With MACE-MPA-0 (machine-learned potential), we obtain for Ag3Cu3Sn2 [R-3m] an elastic tensor component C11 of 113.9 GPa, an elastic tensor component C12 of 85.64 GPa, an elastic tensor component C13 of 53.80 GPa, an elastic tensor component C33 of 124.7 GPa and an elastic tensor component C44 of 7.18 GPa.